[1-10]-axis Σ11 (332) symmetric tilt CSL boundary with carbon solute atoms in body-centred cubic tungsten, interstitial segregant, 4.25 atoms/nm² of boundary / r2SCAN / d_min(C-W) 2.10 angstrom / Bader charge on the carbon solute -1.68 e / solute-induced expansion normal to the boundary (relative to the clean boundary) 0.17 angstrom